Relaxed structures from a DFT study of these cases:
- C on Ga's site with added H near the interface of Al2O3 on GaN(0001)
- C on Ga's site near the interface of Al2O3 on GaN(0001)

They can include metastable forms and reference structures, such as a clean host or a free molecule. Learned potentials proposed many of the starting structures, and made any amorphous part.

A periodic cell (Al52CGa74H5N75O79, charge +5, net moment 1 μB), relaxed in r2SCAN:
286
Lattice="11.4785 0 0 -0.4415 11.47 0 -0.3313 -0.3754 23.6772" pbc="T T T"
N 7.876 5.485 0.037
N 0.816 10.073 0.029
N 8.755 2.442 0.086
N 2.544 3.997 0.096
N 10.963 4.786 0.114
N 6.57 0.155 0.227
N 0.361 1.687 0.207
N 4.776 6.257 0.159
N 1.708 7.061 0.239
N 6.985 8.542 0.158
N 3.938 9.348 0.207
N 9.175 10.889 0.25
N 10.059 7.826 0.28
Ga 5.208 1.475 0.636
Ga 2.185 2.191 0.685
Ga 10.475 3.017 0.73
Ga 7.378 3.729 0.653
Ga 4.349 4.467 0.716
Ga 2.567 10.6 0.707
Ga 10.979 11.319 0.746
Ga 8.325 0.723 0.831
Ga 1.227 5.253 0.762
Ga 9.584 6.003 0.785
Ga 6.577 6.743 0.765
Ga 3.506 7.557 0.805
Ga 0.353 8.342 0.806
Ga 5.7 9.818 0.829
Ga 8.704 9.084 0.859
N 5.238 1.45 2.64
N 10.487 2.995 2.694
N 7.406 3.732 2.672
N 4.35 4.51 2.69
N 1.216 5.291 2.714
N 9.614 6.018 2.749
N 6.546 6.799 2.74
N 2.554 10.601 2.689
N 10.954 11.364 2.712
N 8.31 0.694 2.777
N 2.13 2.215 2.752
N 3.448 7.56 2.758
N 0.354 8.328 2.758
N 8.73 9.099 2.803
N 5.662 9.862 2.781
Ga 3.514 0.893 3.213
Ga 0.289 1.696 3.232
Ga 2.584 4.08 3.248
Ga 5.659 3.225 3.316
Ga 7.845 5.503 3.347
Ga 3.89 9.345 3.347
Ga 0.8 10.105 3.325
Ga 6.539 0.187 3.366
Ga 8.723 2.491 3.358
Ga 10.941 4.762 3.363
Ga 4.787 6.291 3.35
Ga 1.681 7.056 3.364
Ga 10.051 7.802 3.357
Ga 6.97 8.575 3.404
Ga 9.18 10.879 3.373
N 3.473 0.927 5.236
Ga 2.139 2.239 5.242
N 6.531 0.197 5.341
N 0.333 1.714 5.261
N 8.746 2.474 5.336
N 5.637 3.238 5.295
N 2.558 4.057 5.263
N 10.942 4.755 5.339
N 7.838 5.527 5.317
N 4.754 6.322 5.323
N 1.659 7.05 5.334
N 10.046 7.811 5.333
N 3.852 9.377 5.345
N 0.782 10.11 5.308
N 6.967 8.617 5.372
N 9.208 10.893 5.369
Ga 2.528 10.655 5.835
Ga -0.062 -0.06 5.853
Ga 5.207 1.471 5.944
Ga 7.405 3.748 5.941
Ga 4.331 4.529 5.917
Ga 9.596 6.025 5.948
Ga 6.531 6.817 5.947
Ga 3.416 7.58 5.948
Ga 0.327 8.316 5.883
Ga 8.304 0.691 5.973
Ga 10.502 2.984 5.97
Ga 1.209 5.276 5.972
Ga 8.748 9.098 5.977
Ga 5.625 9.889 5.966
H 1.94 2.254 7.215
N 5.14 1.454 7.908
N 10.518 2.931 7.95
N 7.391 3.735 7.901
N 4.303 4.565 7.869
N 9.579 6.005 7.915
N 6.528 6.857 7.906
N 3.355 7.628 7.921
N 0.283 8.245 7.903
N 5.524 9.916 7.935
N 2.218 10.794 7.934
N 0.239 -0.08 7.958
N 8.354 0.639 7.95
N 1.187 5.281 7.96
N 8.777 9.11 7.953
N 2.082 2.302 8.215
C 0.878 10.558 8.153
Ga 8.715 2.46 8.549
Ga 5.61 3.267 8.508
Ga 4.755 6.359 8.49
Ga 6.937 8.664 8.524
Ga 6.513 0.216 8.564
Ga 2.589 4.118 8.61
Ga 10.878 4.751 8.591
Ga 7.804 5.529 8.553
Ga 1.671 7.019 8.636
Ga 9.956 7.731 8.648
Ga 3.747 9.394 8.585
Ga 9.262 10.847 8.638
Ga 3.43 1.015 8.676
N 0.578 9.342 8.672
Ga 0.316 1.748 8.764
N 5.581 3.292 10.431
N 4.739 6.388 10.414
N 6.459 0.286 10.508
N 8.704 2.487 10.484
N 2.574 4.072 10.548
N 7.785 5.567 10.516
N 6.974 8.735 10.458
N 3.748 9.461 10.528
N 3.339 0.956 10.609
N 10.843 4.785 10.56
N 1.635 7.125 10.604
N 10.051 7.793 10.587
N 9.272 10.929 10.589
N 0.31 1.7 10.702
Ga 1.175 5.287 11.049
Ga 6.487 6.913 11.042
Ga 7.346 3.757 11.056
Ga 4.363 4.619 11.098
Ga 3.451 7.635 11.131
Ga 5.602 9.967 11.078
Ga 8.246 0.715 11.169
Ga 5.137 1.564 11.196
Ga 10.408 3.002 11.184
Ga 8.761 9.151 11.153
Ga 2.101 2.317 11.251
Ga 9.493 6.033 11.311
Ga 0.271 8.261 11.396
O 0.706 10.136 11.431
Ga 2.53 10.695 11.381
Ga 11.293 0.027 11.572
H 8.32 0.582 12.697
O 6.569 7.409 12.798
O 7.253 3.387 12.866
O 4.716 4.78 12.938
O 1.011 5.112 12.854
O 3.866 7.553 12.917
O 5.367 10.019 12.908
O 4.788 1.914 12.964
O 9.134 8.962 12.986
O 1.77 2.565 13.051
O 10.314 3.015 13.095
O 9.005 6.135 13.165
O 0.192 7.889 13.306
O 2.602 10.939 13.286
O -0.062 0.105 13.568
Al 8.106 7.654 13.647
Al 5.551 3.312 13.769
Al 0.39 3.695 13.809
Al 5.322 8.354 13.848
Al 8.625 2.9 13.903
Al 4.002 6.087 13.93
Al 0.811 6.389 14.045
Al 4.259 10.858 14.014
Al 1.142 11.153 14.329
Al 10.474 8.957 14.36
Al 2.726 2.509 14.542
O 8.567 1.279 14.717
O -0.362 5.222 14.832
O 2.426 6.187 14.775
Al 10.13 0.42 14.944
O 6.992 8.538 14.856
O 4.091 3.559 15.032
Al 9.282 5.697 14.974
O 5.099 6.833 15.049
O 4.342 9.421 15.037
O 5.22 0.611 15.161
O 6.637 2.931 15.209
O 8.964 3.964 15.205
O 9.646 7.558 15.199
O 0.592 9.729 15.247
O 9.4 10.193 15.259
O 2.183 0.975 15.412
O 1.29 3.299 15.35
Al 6.932 1.141 15.579
O 7.52 5.867 15.698
Al 7.92 9.577 15.98
Al 6.5 7.249 16.164
O 10.806 1.35 16.3
Al 7.468 4.127 16.342
O 7.001 10.971 16.4
Al 2.425 6.492 16.53
Al -0.155 5.005 16.633
Al 0.985 2.008 16.652
Al 4.09 9.143 16.728
Al 4.658 0.881 16.838
Al 4.349 3.961 16.761
O 0.738 6.453 16.844
O 2.561 8.243 16.778
Al 0.972 9.133 16.925
O 9.721 5.747 17.032
O 7.95 8.223 17.121
Al 9.604 7.541 17.181
O 6.277 1.463 17.299
O 3.804 2.355 17.339
O 5.944 4.456 17.398
O 3.242 5.211 17.417
O 5.313 7.99 17.363
O 10.778 8.874 17.427
O -0.008 3.459 17.485
O 4.022 10.739 17.54
Al 9.864 2.316 17.698
O 8.604 3.599 17.721
Al 7.28 0.26 18.011
O 8.835 0.934 18.26
O 1.586 1.423 18.252
O 1.598 9.85 18.473
Al 9.087 5.091 18.69
O 9.765 7.275 19.042
Al 3.293 2.313 19.082
Al 5.095 7.64 19.092
Al 10.307 9.251 19.149
Al 5.901 4.603 19.237
Al 1.579 -0.057 19.262
O 6.005 10.793 19.25
O -0.574 10.97 19.303
O 10.592 2.126 19.375
Al 0.32 3.411 19.42
O 2.129 3.697 19.355
O 10.747 4.92 19.444
Al 2.933 5.319 19.394
O 4.66 5.979 19.439
O 1.698 6.645 19.424
O 3.787 8.804 19.427
O 8.719 10.078 19.362
Al 4.186 10.633 19.451
Al 9.916 0.457 19.6
O 3.477 0.571 19.638
O 4.807 3.247 19.688
O 7.577 5.114 19.671
Al 1.985 8.438 19.67
Al -0.167 6.649 19.82
O 6.532 8.048 19.938
Al 7.161 9.631 19.872
O 0.179 8.498 20.109
O 1.627 -0.305 21.154
O 9.305 0.62 21.317
O 6.752 2.069 21.3
O 0.531 3.554 21.326
O 3.044 5.127 21.318
O 4.045 10.601 21.369
O 3.392 2.271 21.532
Al 5.263 2.921 21.545
O 5.832 4.757 21.503
O 2.091 8.631 21.49
O 8.987 3.834 21.567
Al 7.63 5.105 21.64
O 10.814 6.295 21.554
O 7.261 9.725 21.639
Al 3.205 0.437 21.684
O 8.043 6.885 21.718
O 4.861 7.622 21.742
O 10.049 9.247 21.728
Al 0.505 9.558 21.754
Al 8.363 2.114 21.868
Al 2.236 3.63 21.873
Al 10.623 4.504 21.909
Al 6.659 8.039 21.893
Al 4.498 5.88 21.967
Al 3.71 8.977 22.032
Al 9.649 7.508 22.12
Al 8.784 10.472 22.096
H 6.281 -0.271 22.883
H 0.033 1.307 22.86
H 1.384 6.725 22.895
N 5.284 2.854 23.624
N 3.119 0.506 23.672

A periodic cell (Al52CGa74H5N75O79, charge +5, net moment 1 μB), relaxed in r2SCAN:
286
Lattice="11.4785 0 0 -0.4415 11.47 0 -0.3313 -0.3754 23.6772" pbc="T T T"
N 7.876 5.49 0.04
N 0.817 10.084 0.045
N 8.76 2.449 0.099
N 2.545 4.005 0.085
N 10.97 4.785 0.138
N 6.561 0.167 0.242
N 0.356 1.691 0.188
N 4.77 6.259 0.175
N 6.982 8.547 0.161
N 3.93 9.358 0.219
N 1.705 7.059 0.255
N 10.059 7.829 0.285
N 9.178 10.895 0.265
Ga 5.188 1.48 0.667
Ga 2.178 2.196 0.685
Ga 7.375 3.733 0.659
Ga 4.332 4.467 0.745
Ga 2.568 10.626 0.734
Ga 8.322 0.73 0.838
Ga 10.488 3.009 0.758
Ga 1.241 5.244 0.796
Ga 9.587 6.004 0.794
Ga 6.575 6.747 0.772
Ga 3.501 7.564 0.818
Ga 0.356 8.348 0.813
Ga 5.697 9.825 0.833
Ga 10.983 11.341 0.771
Ga 8.704 9.089 0.866
N 5.209 1.456 2.673
N 2.131 2.222 2.67
N 10.511 2.986 2.721
N 7.411 3.737 2.675
N 4.325 4.506 2.718
N 1.238 5.274 2.745
N 6.543 6.803 2.745
N 2.56 10.64 2.72
N 10.965 11.394 2.737
N 8.304 0.701 2.782
N 9.619 6.024 2.755
N 3.449 7.574 2.766
N 0.361 8.331 2.764
N 8.734 9.107 2.807
N 5.665 9.868 2.784
Ga 3.452 0.966 3.303
Ga 0.371 1.727 3.312
Ga 5.657 3.235 3.317
Ga 2.566 4 3.337
Ga 7.848 5.509 3.345
Ga 4.778 6.29 3.35
Ga 3.888 9.364 3.344
Ga 0.804 10.115 3.324
Ga 6.529 0.198 3.361
Ga 8.738 2.495 3.353
Ga 10.95 4.764 3.365
Ga 1.686 7.049 3.367
Ga 10.058 7.809 3.357
Ga 6.972 8.582 3.402
Ga 9.189 10.895 3.367
N 6.54 0.201 5.342
N 3.435 0.982 5.309
N 0.369 1.735 5.309
N 8.748 2.482 5.334
N 5.648 3.255 5.3
N 2.551 4.027 5.315
N 10.946 4.769 5.342
N 7.846 5.54 5.316
N 4.759 6.334 5.326
N 1.666 7.063 5.34
N 10.055 7.823 5.334
N 3.861 9.386 5.346
N 0.787 10.116 5.309
N 6.974 8.626 5.374
N 9.213 10.898 5.367
Ga -0.055 -0.043 5.823
Ga 2.538 10.672 5.804
Ga 5.214 1.481 5.91
Ga 2.118 2.265 5.937
Ga 10.508 2.991 5.95
Ga 7.415 3.76 5.926
Ga 4.325 4.541 5.904
Ga 9.606 6.036 5.937
Ga 6.535 6.825 5.938
Ga 3.421 7.591 5.942
Ga 0.335 8.329 5.881
Ga 8.315 0.699 5.958
Ga 1.223 5.284 5.962
Ga 8.757 9.108 5.968
Ga 5.63 9.895 5.957
N 8.379 0.644 7.945
N 5.196 1.471 7.897
N 2.121 2.308 7.931
N 10.525 2.953 7.936
N 7.418 3.75 7.894
N 4.321 4.576 7.868
N 9.59 6.022 7.908
N 6.539 6.869 7.904
N 3.368 7.638 7.925
N 0.297 8.253 7.907
N 5.532 9.922 7.937
N 2.239 10.781 7.932
N 0.262 -0.085 7.967
N 1.197 5.288 7.962
N 8.792 9.123 7.952
C 0.897 10.557 8.155
Ga 6.542 0.214 8.527
Ga 3.445 1.071 8.491
Ga 8.738 2.468 8.526
Ga 5.636 3.291 8.467
Ga 2.589 4.07 8.537
Ga 7.821 5.546 8.533
Ga 4.765 6.366 8.476
Ga 6.953 8.673 8.511
Ga 0.404 1.8 8.636
Ga 10.889 4.767 8.569
Ga 1.684 7.019 8.623
Ga 9.973 7.743 8.636
Ga 3.746 9.408 8.574
Ga 9.306 10.859 8.617
N 0.6 9.339 8.69
H 2.141 0.556 10.126
N 5.607 3.314 10.4
N 4.76 6.383 10.408
N 6.48 0.268 10.486
N 3.057 0.846 10.495
N 8.707 2.49 10.468
N 2.586 4.071 10.51
N 10.849 4.795 10.546
N 7.804 5.586 10.504
N 6.994 8.743 10.452
N 3.775 9.446 10.534
N 0.327 1.722 10.642
N 1.649 7.127 10.602
N 10.064 7.797 10.58
N 9.3 10.932 10.58
Ga 7.386 3.793 11.035
Ga 1.181 5.292 11.026
Ga 6.503 6.922 11.033
Ga 8.3 0.708 11.148
Ga 10.419 3.007 11.141
Ga 4.366 4.623 11.075
Ga 3.467 7.614 11.119
Ga 8.781 9.154 11.145
Ga 5.62 9.95 11.08
Ga 5.401 1.629 11.221
Ga 2.069 2.391 11.271
Ga 9.511 6.043 11.306
Ga 0.277 8.252 11.393
O 0.716 10.126 11.462
Ga 2.563 10.586 11.463
Ga -0.166 0.047 11.559
H 8.292 0.571 12.677
O 7.228 3.348 12.832
O 1.011 5.105 12.836
O 6.577 7.413 12.79
O 4.783 1.886 12.883
O 4.698 4.759 12.928
O 3.874 7.557 12.909
O 5.366 10.026 12.908
O 9.139 8.964 12.978
O 1.759 2.566 13.068
O 10.301 3.011 13.063
O 9.002 6.129 13.154
O 0.196 7.882 13.304
O 2.61 10.937 13.318
O -0.064 0.121 13.561
Al 8.115 7.655 13.646
Al 5.523 3.293 13.762
Al 0.355 3.707 13.802
Al 5.333 8.348 13.849
Al 8.612 2.894 13.88
Al 4.006 6.088 13.915
Al 0.814 6.382 14.04
Al 4.27 10.845 14.037
Al 1.124 11.157 14.34
Al 10.472 8.955 14.353
Al 2.666 2.521 14.587
O 8.553 1.273 14.692
O -0.373 5.216 14.809
O 2.434 6.174 14.757
Al 10.117 0.423 14.941
O 6.991 8.539 14.85
O 4.077 3.516 15.023
Al 9.277 5.693 14.972
O 5.104 6.825 15.037
O 4.359 9.412 15.046
O 5.21 0.63 15.149
O 6.626 2.931 15.187
O 8.949 3.958 15.181
O 9.631 7.56 15.18
O 0.582 9.726 15.243
O 9.396 10.194 15.25
O 2.149 0.98 15.424
O 1.243 3.309 15.361
Al 6.931 1.144 15.577
O 7.515 5.865 15.69
Al 7.918 9.577 15.977
Al 6.5 7.247 16.163
O 10.777 1.352 16.303
Al 7.461 4.128 16.335
O 7.001 10.975 16.395
Al 2.429 6.491 16.514
Al -0.15 4.996 16.618
Al 0.949 2.005 16.676
Al 4.088 9.138 16.74
Al 4.655 0.886 16.843
Al 4.343 3.951 16.76
O 0.736 6.457 16.791
O 2.557 8.243 16.762
Al 0.965 9.123 16.922
O 9.725 5.745 16.997
O 7.946 8.217 17.111
Al 9.598 7.535 17.17
O 6.277 1.466 17.29
O 3.796 2.352 17.349
O 5.938 4.449 17.387
O 3.236 5.205 17.395
O 5.313 7.982 17.36
O 10.769 8.865 17.424
O -0.022 3.456 17.488
O 4.022 10.741 17.531
Al 9.844 2.332 17.715
O 8.598 3.621 17.715
Al 7.275 0.261 18.012
O 8.821 0.945 18.272
O 1.568 1.421 18.258
O 1.586 9.845 18.466
Al 9.09 5.131 18.69
O 9.745 7.234 19.022
Al 3.301 2.318 19.108
Al 5.091 7.639 19.094
Al 10.302 9.26 19.145
Al 5.903 4.604 19.235
O 5.999 10.795 19.249
Al 1.575 -0.058 19.264
O 2.128 3.701 19.346
O 8.71 10.074 19.344
O -0.582 10.974 19.301
O 10.584 2.132 19.383
Al 0.316 3.416 19.429
O 10.754 4.925 19.42
Al 2.931 5.322 19.395
O 4.657 5.975 19.417
O 1.692 6.645 19.406
O 3.777 8.802 19.405
Al 4.18 10.629 19.456
Al 9.911 0.463 19.607
O 3.474 0.565 19.628
O 4.819 3.246 19.689
O 7.575 5.12 19.669
Al 1.973 8.436 19.669
Al -0.175 6.642 19.821
O 6.523 8.058 19.942
Al 7.158 9.639 19.882
O 0.162 8.487 20.099
O 1.624 -0.308 21.149
O 9.302 0.619 21.322
O 6.756 2.079 21.314
O 0.529 3.568 21.323
O 3.045 5.134 21.311
O 4.037 10.593 21.363
O 3.384 2.275 21.508
O 5.828 4.765 21.508
O 2.081 8.63 21.486
Al 5.266 2.927 21.561
O 8.991 3.842 21.575
Al 7.629 5.111 21.648
O 10.804 6.29 21.553
O 7.267 9.729 21.644
Al 3.201 0.436 21.693
O 8.04 6.893 21.718
O 4.85 7.623 21.744
O 10.051 9.252 21.731
Al 0.502 9.564 21.771
Al 8.367 2.121 21.883
Al 2.234 3.639 21.878
Al 10.625 4.503 21.941
Al 6.653 8.044 21.9
Al 4.493 5.88 21.989
Al 3.696 8.978 22.048
Al 9.647 7.51 22.129
Al 8.787 10.478 22.115
H 0.008 1.305 22.843
H 6.263 -0.248 22.897
H 1.38 6.708 22.911
N 5.275 2.859 23.638
N 3.119 0.511 23.658

A periodic cell (Al52CGa74H5N75O79, charge +4), relaxed in HSE06:
286
Lattice="11.4785 0 0 -0.4415 11.47 0 -0.3313 -0.3754 23.6772" pbc="T T T"
N 8.758 2.451 0.112
N 2.541 4.008 0.086
N 10.969 4.787 0.147
N 7.874 5.492 0.051
N 0.815 10.086 0.051
N 0.353 1.693 0.2
N 4.766 6.264 0.183
N 6.981 8.551 0.171
N 3.929 9.361 0.224
N 6.558 0.169 0.253
N 1.702 7.063 0.267
N 10.057 7.831 0.289
N 9.177 10.898 0.269
Ga 5.183 1.483 0.676
Ga 2.175 2.2 0.693
Ga 7.37 3.734 0.67
Ga 2.565 10.628 0.742
Ga 8.319 0.729 0.849
Ga 10.486 3.011 0.771
Ga 4.327 4.471 0.752
Ga 1.24 5.248 0.808
Ga 9.586 6.008 0.805
Ga 6.571 6.75 0.781
Ga 3.496 7.57 0.831
Ga 0.352 8.352 0.825
Ga 5.693 9.828 0.847
Ga 10.981 11.342 0.784
Ga 8.704 9.091 0.874
N 5.199 1.458 2.676
N 2.123 2.226 2.673
N 10.504 2.989 2.73
N 7.401 3.739 2.681
N 4.317 4.509 2.723
N 2.55 10.642 2.724
N 10.958 11.396 2.747
N 8.296 0.703 2.791
N 1.232 5.278 2.756
N 9.612 6.028 2.764
N 6.535 6.806 2.751
N 3.44 7.578 2.778
N 0.353 8.334 2.772
N 8.729 9.109 2.816
N 5.655 9.87 2.793
Ga 3.442 0.967 3.315
Ga 0.366 1.729 3.325
Ga 5.646 3.234 3.329
Ga 0.795 10.115 3.344
Ga 6.516 0.202 3.372
Ga 8.73 2.499 3.364
Ga 2.559 4.001 3.352
Ga 10.945 4.766 3.377
Ga 7.839 5.51 3.354
Ga 4.769 6.292 3.361
Ga 1.676 7.055 3.388
Ga 10.054 7.813 3.377
Ga 6.964 8.585 3.413
Ga 3.876 9.37 3.363
Ga 9.182 10.898 3.381
N 6.52 0.206 5.346
N 3.419 0.983 5.301
N 0.361 1.738 5.316
N 8.737 2.487 5.339
N 5.633 3.25 5.306
N 2.542 4.027 5.323
N 10.938 4.769 5.348
N 7.831 5.537 5.321
N 4.749 6.335 5.332
N 0.768 10.115 5.321
N 1.65 7.07 5.357
N 10.048 7.823 5.353
N 6.962 8.627 5.38
N 3.842 9.394 5.356
N 9.2 10.905 5.378
Ga -0.065 -0.037 5.839
Ga 2.516 10.685 5.838
Ga 5.186 1.478 5.939
Ga 7.396 3.757 5.94
Ga 4.315 4.54 5.919
Ga 9.593 6.03 5.942
Ga 6.524 6.826 5.949
Ga 0.326 8.334 5.939
Ga 8.292 0.705 5.963
Ga 2.114 2.261 5.96
Ga 10.499 2.991 5.962
Ga 1.216 5.285 5.978
Ga 3.412 7.595 5.957
Ga 8.745 9.111 5.976
Ga 5.615 9.9 5.968
N 8.339 0.661 7.942
N 5.14 1.455 7.909
N 2.117 2.304 7.94
N 10.513 2.953 7.943
N 7.389 3.741 7.902
N 4.315 4.574 7.874
N 9.568 5.995 7.909
N 6.533 6.866 7.91
N 3.375 7.63 7.931
N 5.522 9.921 7.939
N 2.191 10.749 7.9
N 0.251 -0.044 7.979
N 1.193 5.283 7.969
N 0.309 8.218 7.962
N 8.785 9.128 7.957
C 0.863 10.582 8.186
Ga 8.723 2.477 8.536
Ga 5.607 3.268 8.496
Ga 2.582 4.067 8.546
Ga 7.799 5.531 8.547
Ga 4.758 6.361 8.489
Ga 6.94 8.673 8.518
Ga 6.501 0.223 8.555
Ga 3.387 1.05 8.606
Ga 0.406 1.809 8.649
Ga 10.888 4.761 8.575
Ga 1.677 7.029 8.625
Ga 9.968 7.713 8.597
Ga 3.732 9.403 8.577
Ga 9.241 10.891 8.61
N 0.496 9.396 8.782
H -0.347 9.583 9.309
N 5.585 3.292 10.424
N 4.747 6.386 10.418
N 6.465 0.285 10.501
N 8.707 2.496 10.472
N 2.575 4.06 10.509
N 7.788 5.57 10.513
N 6.981 8.74 10.456
N 3.749 9.464 10.525
N 3.33 0.957 10.563
N 0.327 1.717 10.636
N 10.847 4.798 10.55
N 1.649 7.119 10.617
N 10.069 7.806 10.567
N 9.286 10.932 10.571
Ga 7.347 3.757 11.046
Ga 1.187 5.278 11.029
Ga 6.492 6.918 11.034
Ga 8.251 0.724 11.146
Ga 10.423 3.005 11.141
Ga 4.357 4.614 11.076
Ga 3.459 7.636 11.122
Ga 8.772 9.154 11.135
Ga 5.602 9.97 11.068
Ga 5.129 1.56 11.162
Ga 2.1 2.318 11.216
Ga 9.499 6.042 11.287
Ga 0.288 8.231 11.427
O 0.698 10.134 11.44
Ga 2.527 10.703 11.357
Ga 11.305 0.057 11.542
H 8.355 0.604 12.68
O 1.01 5.104 12.844
O 6.574 7.418 12.791
O 4.808 1.878 12.944
O 7.25 3.379 12.857
O 4.7 4.758 12.934
O 3.88 7.554 12.909
O 5.366 10.021 12.901
O 1.776 2.561 13.03
O 9.149 8.958 12.974
O 10.317 3.01 13.067
O 9.007 6.149 13.153
O 0.2 7.871 13.324
O 2.602 10.943 13.273
O -0.057 0.122 13.554
Al 8.11 7.663 13.632
Al 5.545 3.283 13.753
Al 0.389 3.683 13.783
Al 5.324 8.361 13.838
Al 8.631 2.896 13.878
Al 4.02 6.09 13.913
Al 4.261 10.867 14.002
Al 0.819 6.366 14.052
Al 1.14 11.154 14.312
Al 10.478 8.948 14.358
Al 2.709 2.502 14.532
O 8.574 1.282 14.707
O -0.37 5.211 14.823
O 2.444 6.177 14.761
O 7.002 8.543 14.847
Al 10.137 0.424 14.928
O 4.087 3.521 15.033
Al 9.276 5.703 14.957
O 5.109 6.842 15.038
O 4.346 9.428 15.03
O 5.232 0.602 15.165
O 6.633 2.924 15.202
O 8.95 3.972 15.177
O 9.646 7.558 15.198
O 0.594 9.732 15.236
O 9.41 10.196 15.241
O 1.273 3.285 15.332
O 2.173 0.973 15.4
Al 6.942 1.14 15.576
O 7.521 5.869 15.703
Al 7.937 9.575 15.966
Al 6.507 7.259 16.152
O 10.802 1.346 16.296
Al 7.467 4.125 16.324
O 7.029 10.973 16.395
Al 2.434 6.484 16.516
Al 0.981 2.001 16.647
Al -0.164 5.003 16.624
Al 4.093 9.141 16.72
Al 4.675 0.876 16.843
Al 4.352 3.943 16.759
O 0.744 6.446 16.8
O 2.563 8.239 16.763
Al 0.976 9.129 16.916
O 9.719 5.748 17.036
O 7.956 8.228 17.11
Al 9.606 7.542 17.182
O 6.295 1.45 17.295
O 3.822 2.343 17.36
O 5.947 4.44 17.394
O 3.247 5.204 17.403
O 5.319 7.991 17.357
O 10.784 8.876 17.418
O -0.006 3.457 17.477
O 4.032 10.734 17.538
Al 9.875 2.305 17.697
O 8.614 3.586 17.696
Al 7.296 0.248 18.008
O 1.584 1.415 18.242
O 8.842 0.934 18.274
O 1.595 9.842 18.466
Al 9.086 5.058 18.68
O 9.777 7.305 19.038
Al 3.308 2.316 19.105
Al 5.097 7.647 19.09
Al 10.314 9.249 19.149
Al 5.904 4.605 19.235
O 6.012 10.792 19.249
Al 1.584 -0.06 19.259
O -0.572 10.971 19.307
O 10.6 2.131 19.374
Al 0.321 3.424 19.421
O 2.134 3.698 19.352
O 10.749 4.933 19.416
Al 2.94 5.322 19.395
O 4.666 5.982 19.417
O 1.694 6.647 19.417
O 3.783 8.803 19.418
O 8.724 10.08 19.372
Al 4.186 10.627 19.453
Al 9.921 0.459 19.614
O 3.479 0.565 19.633
O 4.818 3.255 19.703
O 7.585 5.099 19.668
Al 1.981 8.44 19.678
Al -0.176 6.654 19.824
Al 7.167 9.639 19.891
O 6.521 8.065 19.95
O 0.182 8.501 20.12
O 1.633 -0.31 21.148
O 9.304 0.625 21.328
O 6.761 2.102 21.329
O 0.532 3.585 21.319
O 3.057 5.132 21.311
O 4.041 10.597 21.364
O 3.387 2.275 21.515
O 5.833 4.776 21.515
O 2.092 8.633 21.495
Al 5.266 2.939 21.573
O 8.997 3.844 21.587
O 10.798 6.292 21.553
Al 3.203 0.436 21.696
Al 7.632 5.108 21.664
O 8.038 6.891 21.723
O 10.055 9.251 21.743
O 7.273 9.727 21.652
O 4.855 7.626 21.756
Al 0.511 9.565 21.774
Al 8.367 2.125 21.9
Al 2.239 3.642 21.877
Al 6.655 8.045 21.911
Al 10.628 4.509 21.951
Al 4.496 5.885 21.997
Al 9.645 7.512 22.133
Al 3.703 8.984 22.053
Al 8.793 10.477 22.116
H 6.26 -0.25 22.911
H 0.001 1.306 22.858
H 1.377 6.714 22.926
N 5.271 2.864 23.647
N 3.116 0.514 23.663
